Compound	Space group	Case	Functional	Remark	Result
oxygen interstitial in a TiN(001)/amorphous ZrO$_2$/TiN(001) sandwich with 5.2 additional oxygen atoms per nm²	-	at interface 2, 1.7 Å away from the last atomic plane of the electrode, 8.6×10¹³ cm⁻²	r²SCAN	one site in one model	Bader charge transfer from defect to electrode, in electrons gained by the electrode -0.98; shortest bond distance from the O atom, to a neighboring Ti 1.86 Å; Bader partial charge of O -1.17 e
Al	Fm-3m, cubic	Cu_Al–S_Al pair (with S off-center), 108-site supercell, pair separation 3.11 Å, lattice-site separation 2.82 Å, no common host neighbors, S coordinated by 3 Al	r²SCAN	-	nearest S–Al separation 2.35 Å; S off-site displacement 0.69 Å
bixbyite In2O3	Ia-3	Cr on In's site, on the In site with 6 O neighbours at a mean 2.19 Å, net spin 2 μB at charge +1 and 3 μB at charge 0, in a metastable form at charge 0	HISS	the host also self-traps holes; such values missed their lab check	vertical transition energy for radiative hole capture, initial charge state 0 0.43 eV; E$_{opt}$ (vertical), hole photoionization to the valence band from charge +1 2.85 eV
clean Ir(111)	-	C atom (bonded to 3 H and O) of intact adsorbed SiMe3(OMe), θ = 0.98 nm⁻²	r²SCAN on r²SCAN+rVV10 geometries	-	atoms-in-molecules (AIM) charge on C in the ground state 0.42 e; Q$_{Bader}$ of C (final state, incl. core-hole charge) -0.61 e; extra electrons in the adsorbate's Bader volumes with the core hole relative to the ground state (overestimate of charge transfer) 0.36
Si(001) surface with a 2×1 surface unit cell and Cl termination	-	neutral In atom on Si's site, cell cross-section 2.36 nm² parallel to the surface	r²SCAN+rVV10	this method missed its lab check	segregation energy from the ninth to the sixth atomic layer, negative if favourable -0.03 eV; segregation energy from the ninth atomic layer to the top atomic layer, with that site's Cl gone to the gas as ½ Cl2 (negative if favourable) 1.09 eV
adsorbed Ni(CO)$_4$ on NiSi(111) (mixed Ni/Si termination, 2.6 Si/nm² preadsorbed)	-	1.16 nm² of surface per periodic cell	r²SCAN+rVV10//rev-vdW-DF2	the same calculation in rev-vdW-DF2 missed its lab check on clean surfaces	E$_{ad}$ (negative = bound) -0.45 eV
tungstenite (S$_2$W)	P6$_3$/mmc, hexagonal	$\mathrm{Sc_{W}}$	DD-RSH-CAM + a hydrogenic model with r²SCAN's band mass	less sure for a partly filled d or f shell; this method missed its lab check	ε(0/-) − E$_v$ 0.09 eV; E$_c$ − ε(0/-) 1.52 eV
AlN	-	$\mathrm{N_{i}}$, charge +2, spin 1/2, about C1 symmetry, nucleus: N with 1 N at 1.19 Å and 1 Al at 1.93 Å, part of the defect and with the most spin	r²SCAN on HSE06 geometries	-	¹⁴N nuclear quadrupole coupling constant 4.11 MHz; N↑ − N↓ in the atom's Voronoi cell 0.563 electrons
gas-phase dissociative ionization e⁻ + Ru(CO)3(tBu-dad) → Ru(CO)3⁺ + tBu-dad + 2 e⁻	-	tBu-dad: 1,4-di-tert-butyl-1,4-diazabutadiene	ωB97M-V//ωB97X-D3(BJ)	not checked against measurements; far from the other functionals	thermochemical reaction threshold ΔE(0 K) 9.60 eV
methylated amorphous SiO$_2$ with 2.8 × 10¹⁴ Si-CH$_3$/cm² and 1.4 × 10¹⁴ OH/cm² (SiOCH model)	-	reaction Ru(tmm)(CO)3 → Ru(tmm)(CO)2* + CO (Ru(tmm)(CO)3 = tricarbonyl(trimethylenemethane)ruthenium) at a full inhibitor layer of butyltrihydroxysilane (bound by Si(nBu)(OH)3 → SiC4H11O3* + H*; 2.8 per nm²), less one molecule per cell,, surface cell area 1.45 nm², p = 10 Pa	transition-state theory on optB88-vdW//r²SCAN+rVV10	not checked against measurements; from a constrained structure, not a true saddle; one patch of a glass that a learned potential made; the slab may have a lower form; with estimated vibrations	log10 of the rate constant from the adsorbed state in s⁻¹ at 250 °C -5.9
amorphous oxide of In and Zn in the atomic ratio 1:2	-	In atom (bonded to 5 O; 3.75 Å from the defect) at interstitial H (charge -1; as a hydroxyl; nearest metals Zn at 2.3 Å, Zn at 2.6 Å, Zn at 2.6 Å, Zn at 2.6 Å and Zn at 2.7 Å)	r²SCAN	not checked against measurements; a learned potential made the glass; it may ionize in a larger cell; metals trap two of the electrons, and in HSE06 such forms are almost never as stable as charge +1; without the cell's charged background, about 0.2 eV higher per unit of positive charge; with the core hole its sign may differ	initial-state indium 1s core-electron binding energy minus its mean value in the film without defects 0.00 eV; defect-induced initial-state shift in the In 1s binding energy of the same atom -0.23 eV
amorphous oxide of Ga and Zn in the atomic ratio 1:5	-	O atom (bonded to 1 Ga and 2 Zn; 3.18 Å from the defect) at an O vacancy holding one H (charge +1; as H on metal; the missing O was bonded to 1 Ga and 3 Zn; nearest metals Zn at 1.5 Å, Zn at 2.1 Å, Zn at 2.1 Å, Ga at 2.4 Å and Zn at 3.4 Å)	r²SCAN	not checked against measurements; a learned potential made the glass; without the cell's charged background, about 0.2 eV higher per unit of positive charge; with the core hole its sign may differ	initial-state oxygen 1s core-electron binding energy minus its mean value in the film without defects -0.35 eV; defect-induced initial-state shift in the O 1s binding energy of the same atom 0.14 eV
gas-phase reaction TiF(OH)3 → Ti(OH)3 + F	-	-	a collision-limit estimate on ωB97M(2)//PBE0-D3(BJ)	not checked against measurements	log10 of the upper limit to the high-pressure-limit rate constant (s⁻¹) at 200 °C -44.3; log10 of the upper limit to the high-pressure-limit rate constant (s⁻¹) at 300 °C -33.6; log10 of the upper limit to the high-pressure-limit rate constant (s⁻¹) at 400 °C -26.1
CH$_2$NCH on Al/Ir-terminated IrAl(110)	-	-	optB88-vdW//rev-vdW-DF2	the same calculation in rev-vdW-DF2 missed its lab check	E$_{form}$ (ref. CH$_4$(g), NH$_3$(g), H$_2$(g)) 2.67 eV
a-InGaZnO$_4$ functionalized with OH at 6.9 groups/nm²	-	surface O atom (bonded to 2 Ga and Zn, and to In of the adsorbate; 0.5 Å below the adsorbate-free surface's top heavy atom) beside the adsorbed product of the step O-H* + In(acac)3 → O-In(acac)2* + Hacac, θ = 0.86 nm⁻²	PBEsol ΔSCF on r²SCAN+rVV10 geometries	its lab check passed, but had no case like this; one small patch, and a learned potential made the glass; the surface is metastable, as it has a lower form; the product may have lower forms	BE(O 1s) relative to E$_{vac}$ of the surface prior to adsorption (single-line experimental calibration) 535.54 eV; ΔE$_B$(O 1s) relative to the substrate line 0.90 eV
zincblende BP	-	$\mathrm{Si_{P}}$	r²SCAN	-	number of unpaired electrons in the 0 charge state 1; number of unpaired electrons in the -1 charge state 0.0; m$_{loc}$(Si), q = 0, PAW-sphere projection 0.04 μB
lone indium atom on a free-standing one-layer InSe membrane with one missing Se atom in the top face	-	deposited from above, final relaxed position, 63 atoms in the periodic sheet	HSE06+rVV10 on r²SCAN+rVV10 geometries	-	HOMO energy referenced to vacuum at the atom-bearing face -4.78 eV; LUMO level, with the atom-side vacuum level as zero -4.11 eV
amorphous In-Ga-Zn oxide (In:Ga:Zn = 4:1:1)	-	H atom (neighbours Zn at 1.64 Å (which has 3 O), In at 1.95 Å (5 O); nearest O at 2.35 and 2.77 Å) at an O vacancy holding one H (charge -1; as H on metal; the missing O was bonded to 3 In and 1 Zn; nearest metals Ga at 1.7 Å, In at 1.7 Å, In at 2.5 Å, In at 2.9 Å and Zn at 3.2 Å)	HSE06 on r²SCAN geometries	such values missed their lab check, which had only other elements; a learned potential made the glass; metals trap two of the electrons, and in HSE06 such forms are almost never as stable as charge +1	electric quadrupole coupling constant C_Q of the ²H nucleus 0.070 MHz; EFG tensor asymmetry 0.18
amorphous In-Ga-Zn oxide (In:Ga:Zn = 5:1:3)	-	O atom (bonded to 1 In and 2 Ga at 1.84 to 2.16 Å), defect-free, quenched sample 1	LAK on r²SCAN geometries	such values missed their lab check; a learned potential made the glass	¹⁷O C_Q 5.00 MHz
β-Si$_3$N$_4$(0001) (6.0 NH$_2$/nm², 6.0 NH/nm²)	-	Si atom (in H2ISi; bonded to 2 H and I, and to N of the surface) of the adsorbed product of the step N-H* + SiH2I2 → N-SiH2I* + HI, θ = 0.67 nm⁻²	r²SCAN on r²SCAN+rVV10 geometries	the product may have lower forms	atoms-in-molecules (AIM) charge on Si in the ground state 2.65 e; Q$_{Bader}$ of Si (final state, incl. core-hole charge) 1.85 e; extra electrons in the adsorbate's Bader volumes with the core hole relative to the ground state (overestimate of charge transfer) 0.37
In-terminated InP(001) capped with Al$_2$O$_3$	-	model's 3 O atoms bonded to two Al in the amorphous Al2O3 in a stack	PBEsol on HSE06 geometries	atoms' shifts narrowly missed their lab check; one small model of the interface	average initial-state binding-energy shift ΔE$_B$ of the O 1s level from its mean in the interior of the amorphous Al$_2$O$_3$ -0.79 eV; lower end of the range of initial-state O 1s binding energy shifts from the average line inside the amorphous Al$_2$O$_3$ -0.98 eV; O 1s ΔBE_max (initial state, vs. a-Al$_2$O$_3$ interior mean) -0.57 eV
Ge-substituted Pca2₁ Hf$_{0.5}$Zr$_{0.5}$O$_2$, 6.25% of cation sites	-	(001) epitaxial film, biaxial strain of -2%, alloy modelled by one Hf$_{15}$Zr$_{15}$Ge$_2$O$_{64}$ SQS, spatially uniform switching by oxygen transit through the metal planes, via Pbcm	LDA	the same calculation in r2SCAN+rVV10 missed its lab check; real films switch at far lower fields	intrinsic E$_c$ from the steepest slope of the path (forward) 13.5 MV/cm; homogeneous-switching coercive field from the path's steepest slope, backward 14.0 MV/cm
C	Fd-3m, cubic	$\mathrm{C_{i}}$–$\mathrm{C_{i}}$ center, charge +1, spin 1/2, about C2h symmetry, nucleus: C with 4 C at 1.51 to 1.55 Å, 2.13 Å from the atom with the most spin, mean of 4 alike	r²SCAN on HSE06 geometries	in a test radical the isotropic part was over 25% off the all-electron value	isotropic HFCC for ¹³C 34.4 MHz; axial component b of the carbon-13 hyperfine tensor (A∥ = a + 2b) 3.96 MHz
Cl_Zr substitutional defect in freestanding single-layer β-ZrNCl	-	-	dielectric-dependent range-separated hybrid r²SCAN	the same atoms are lower as another defect; an unsure charge correction; such values missed their lab check	ε(2+/+) − E$_v$ 0.87 eV; E$_c$ − ε(2+/+) 3.01 eV; ε(+2/+1) − E$_{vac}$ -7.10 eV